Calculated properties

crystal & system & functional & remark & free-surface segregation energy from a substitutional site in bulk Mo (negative if bound) (solute at its most stable site on either fracture surface) [eV] \\
\hline
Ru at the Σ7 (321)[-111] symmetric tilt grain boundary in bcc Mo & one solute atom per 0.93 nm² & r²SCAN & not checked against measurements & -0.88 \\